Computed values

formula	case	method	remark	impurity segregation energy from substitutional solution in bulk copper, energetically most favourable site (negative if bound) [eV]
Al at the Σ3 (111)[1-10] symmetric tilt grain boundary in fcc Cu	one solute atom per 0.66 nm²	RPBE	the same calculation in r2SCAN missed its lab check	0.00